First-principles data

We ran HSE06 ΔSCF on r2SCAN+rVV10 geometries on an Al atom (bonded to 3 O and Al of the surface) of the adsorbed product of the step O-H* + (O)2AlCl* → (O)3Al* + HCl (earlier: AlCl3 monomer binds at O-H and loses Cl as HCl, then the grafted group loses Cl as HCl to another O-H) on hydroxylated α-Al₂O₃(0001) (15.3 bridging OH/nm²) (coverage 0.73 per nm²) (remark: its lab check passed, but had no case like this; the product may have lower forms) and found that its Al 2p3/2 CLS relative to the substrate component is -0.05 eV.